1. Au8TaZr [Cmmm]: r2SCAN meta-GGA mean atomic volume 17.9 Å3/atom